crystal	symmetry	theory	reflectance (450 nm) [%]	reflectance (550 nm) [%]	reflectance (633 nm) [%]	reflectance (650 nm) [%]
Mg$_7$Rh$_3$ intermetallic	C2/m	DFT-r2SCAN	50	55	53	53
MgNi$_5$B$_2$ (magnesium nickel boride)	Immm	DFT-r2SCAN	48	59	65	65